DFT results

When Li_Ca (6-fold site) in Ir3Ca5O12 (P-62m) (sublattice concentration 1/10) is calculated with HSEsol, the DOS near EF (about ±0.4 eV) is 0.267 states/eV per atom. When Zr4Au3In (P4/mmm) is calculated with PBEsol, the DOS near EF (about ±0.4 eV) is 0.924 states/eV per atom. We ran r2SCAN+D3(BJ)-ATM on V_Mg^{×} (10-fold site) in In3RhMg2 (Pmma) (calculated in a cell of 24 atoms) and found that its DOS near EF (about ±0.4 eV) is 0.388 states/eV per atom. We ran LDA on Sn substituting for Al (4-fold site) in Sr3Pd2Al9 (Immm) (5.56% Sn) and found that its DOS near EF (about ±0.4 eV) is 0.408 states/eV per atom. We ran PBEsol on V_Ir^{×} (site 2 of 3) in Al6RhIr3 (P3m1) (calculated in a cell of 30 atoms) and found that its DOS near EF (about ±0.4 eV) is 0.453 states/eV per atom. We ran LDA on SnSi4C (Cm) and found that its DOS near EF (about ±0.4 eV) is 0.132 states/eV per atom. When Co2Pt5Ni3 (C2/m) is calculated with OFR2, the DOS near EF (about ±0.4 eV) is 1.158 states/eV per atom, the spin polarization near EF is -45.42 % and the largest local magnetic moment (spin contribution) is 1.968 μ_B. We ran vdW-DF2 on Mo5V4 (C2/m) and found that its DOS near EF (about ±0.4 eV) is 0.800 states/eV per atom.